O-deficient orthorhombic Pca2_1 Hf0.25Zr0.75O2 with uncompensated vacancies on 3.12% of the O sites (stress-free, one quasi-random Zr24Hf8O62 cell, uniform polarization reversal with oxygen crossing the cation planes, through Pbcm) was studied in r2SCAN (remark: not checked against measurements; a harder search found a lower structure), where its switching barrier equals 136.9 meV per formula unit and its energy of the reversed state relative to the start, with the dopants left in place equals 3.7 meV per formula unit.
Within LDA, wurtzite ZnO with Li on 25% of the cation sites and Ga on 25% of the cation sites (stress-free, one quasi-random Zn24Li12Ga12O48 cell, uniform polarization reversal through the layered hexagonal structure) (remark: not checked against measurements) is found to have a switching barrier of 72.6 meV per formula unit, an energy of the reversed state relative to the start, with the dopants left in place of 9.7 meV per formula unit and a spontaneous polarization (half the charge switched along c) of 87.4 μC/cm².
wurtzite ZnO with Y on 4.17% of the cation sites and compensating vacancies on 2.08% of the cation sites (stress-free, one quasi-random Zn45Y2O48 cell, uniform polarization reversal through the layered hexagonal structure) was studied in PBEsol (remark: not checked against measurements; includes an atom's hop to another site), where its switching barrier equals 123.5 meV per formula unit and its energy of the reversed state relative to the start, with the dopants left in place equals 2.5 meV per formula unit.
Within HSE06 on r2SCAN+rVV10 geometries, HfO2:(Al,Ta) in the polar Pca2₁ phase, on 6.25% and 6.25% of cation sites respectively ((001) film at -2% biaxial strain, one quasi-random Hf28Al2Ta2O64 cell, uniform polarization reversal with oxygen crossing the cation planes, through Pbcm) (remark: not checked against measurements) is found to have a switching barrier of 163.6 meV per formula unit.
wurtzite GaN with Sr on 16.7% of the cation sites and Ge on 16.7% of the cation sites (stress-free, one quasi-random Ga32Sr8Ge8N48 cell, uniform polarization reversal through the layered hexagonal structure) was studied in PBEsol (remark: not checked against measurements), where its switching barrier equals 406.1 meV per formula unit, its energy of the reversed state relative to the start, with the dopants left in place equals -4.9 meV per formula unit and its spontaneous polarization (half the charge switched along c) equals 122.4 μC/cm².
wurtzite-structure AlN containing 16.7 at.% calcium and 16.7 at.% zirconium relative to total cations ((0001) film at +2% biaxial strain, one quasi-random Al32Ca8Zr8N48 cell, lowest unconstrained path found for polarization reversal in 48 formula units) was studied in PBEsol (remark: not checked against measurements), where its switching barrier equals 35.2 meV per formula unit.
Within HSE06 on r2SCAN+rVV10 geometries, Mg-doped polar orthorhombic HfO2 (Pca2₁) with Mg on 6.25% of cation sites and charge-compensating vacancies on 3.12% of O sites ((111) film at +2% biaxial strain, one quasi-random Hf30Mg2O62 cell, uniform polarization reversal through the tetragonal structure) (remark: not checked against measurements; the tetragonal structure is distorted) is found to have a switching barrier of 33.4 meV per formula unit.
Within r2SCAN+rVV10, In-doped polar orthorhombic ZrO2 (Pca2₁) with In on 6.25% of cation sites and charge-compensating vacancies on 1.56% of O sites ((001) film at -2% biaxial strain, one quasi-random Zr30In2O63 cell, lowest unconstrained path found for polarization reversal in 32 formula units) (remark: not checked against measurements) is found to have a switching barrier of 28.1 meV per formula unit.